Computed values

crystal & space group & system & method & remark & result \\
\hline
GaAlAsSb & #26 & - & DFT (LDA) & - & calculated smallest direct gap 0.243 eV \\
cadmium mercury zinc selenide CdHg2Zn3Se6 & #25 & - & TASK & - & calculated band gap 1.4 eV \\
CaNi2AgZn2 & P-3m1 & - & DFT-r2SCAN & - & density 6.612 g/cm³; mean distance to the nearest neighbour 2.587 Å; lattice constant a 4.194 Å; lattice constant c 6.530 Å; mean distance from the Ni site to its 10 nearest neighbours 2.741 Å \\
HfZr2GeO8 & #10 & - & DFT-HSE06 & - & calculated smallest direct gap 4.051 eV \\
hafnium vanadium carbide Hf2VC2 & #166 & - & MS1 & - & volume 13 Å³ per atom \\
InGa3P3Sb & #160 & +0.5% biaxial strain in the (0001) plane & SevenNet-0 (machine-learned potential) & - & lowest optical phonon at the zone centre (negative if imaginary) 37.25 cm⁻¹ \\
lanthanum zinc antimonide LaZn2Sb & #123 & - & MACE-MPA-0 (machine-learned potential) & - & energy of formation -0.5 eV per atom \\
zirconium tungsten platinum sulfide ZrWPtS6 & #156 & - & DFT-HSE06 & - & calculated band gap 0.0 eV \\
HgZnSTe & #24 & - & vdW-DF3-opt2 & doubtful: the gap is so narrow that the bands may be crossed or inverted & calculated smallest direct gap 0.116 eV \\
PtPdSn4 & P4/mmm & - & HISS & - & lowest optical phonon at the zone centre (negative if imaginary) 67.24 cm⁻¹ \\
cesium rubidium calcium arsenide CsRbCa2As2 & #99 & - & DFT-HSE06 & - & volume 36 Å³ per atom \\
Hf2TiTe6 & R-3 & - & optB88-vdW & - & density of states within about 0.2 eV of the Fermi level 0.413 states/eV per atom \\
CH4 & C2/c & at 4 GPa & non-SCC DFTB+LJ (tight binding) & - & calculated band gap 20.2 eV \\
MnCoNiTl & F-43m & - & DFT-r2SCAN & - & energy of formation 0.1 eV per atom \\
HgCd4SeTe4 & R3m & -0.75% biaxial strain in the (0001) plane & DFT (LDA) & - & calculated band gap 0.0 eV \\
LiAg2NbSe3S & #8 & - & DFT-PBEsol & - & calculated band gap 1.2 eV \\
sodium chromium titanium sulfide NaCrTiS4 & #8 & at 5 GPa & MACE-MPA-0 (machine-learned potential) & - & volume 19 Å³ per atom \\
Al3C & R-3m & - & DFT-PBEsol & - & resistivity from phonons at 300 K (in the basal plane) 7.909 μΩ cm; resistivity from phonons at 300 K (along c) 15.31 μΩ cm; electron-phonon coupling constant λ 0.446; electrons' mean free path at 300 K 12.97 nm \\
In8As7Sb & P-4m2 & - & PET-OMat-S+D3(BJ) (machine-learned potential) & - & lowest optical phonon at the zone centre (negative if imaginary) 42.75 cm⁻¹; mean lattice thermal conductivity at 300 K 12.02 W/(m K); lattice thermal conductivity across the c axis at 300 K 11.86 W/(m K); lattice thermal conductivity along the c axis at 300 K 12.35 W/(m K); mean lattice thermal conductivity at 300 K with a single isotope of each element 12.05 W/(m K) \\
Rb4TeSeS4 & Cm & - & DFT-HSE06 & - & energy of formation -0.9 eV per atom \\
lanthanum zinc silicide LaZnSi & #119 & on the lattice of LaAuSi & DFT-r2SCAN & - & mean distance to the nearest neighbour 2.750 Å; mean distance from the Zn site to its 3 nearest neighbours 2.528 Å \\
Ti-Co-Ir-Al compound Ti3CoIr2Al6 & #65 & - & DFT-HSE06 & - & lowest optical phonon at the zone centre (negative if imaginary) 105.8 cm⁻¹ \\
Ti-Au compound Ti7Au & #123 & - & GFN1-xTB (tight binding) & - & elastic constant C44 70.71 GPa; Poisson's ratio (Hill average) 0.319; longitudinal speed of sound in a polycrystal 5.992 km/s; transverse speed of sound in a polycrystal 3.087 km/s; elastic Debye temperature 399.3 K \\
TaSi5C6 & #156 & - & PET-OMAD-S (machine-learned potential) & - & volume 11 Å³ per atom \\
BaMg5P4 & P-3m1 & +1.5% uniaxial strain along [1-100] & DFT-r2SCAN & - & mean transverse strain -0.446 % \\
calcium magnesium copper arsenide Ca3Mg2Cu2As4 & #164 & on the lattice of Sr3Mg2Cu2As4 & PBE0 & - & calculated band gap 1.6 eV \\
Hf3SiC & #63 & - & DFT-r2SCAN & - & density of states within about 0.2 eV of the Fermi level 0.470 states/eV per atom \\
BaAgAuGa2 & Imm2 & - & r2SCAN+SOC & - & density of states within about 0.2 eV of the Fermi level 0.353 states/eV per atom \\
Li2TiSe3 & Imm2 & - & DFT-r2SCAN & - & density 3.365 g/cm³; mean distance to the nearest neighbour 2.428 Å; lattice constant a 4.083 Å; lattice constant b 12.12 Å; lattice constant c 5.956 Å; mean distance from the Li site to its 4 nearest neighbours 2.578 Å \\
LaPd2Au & R-3m & - & DFT-PBEsol & - & bulk modulus 84 GPa \\
Pt-Cu-Al compound Pt2CuAl & #123 & - & DFT (LDA) & - & energy of formation -0.7 eV per atom \\
YC & R-3m & - & OFR2 & - & density of states within about 0.2 eV of the Fermi level 0.455 states/eV per atom; mean Fermi velocity 3.271 10⁵ m/s \\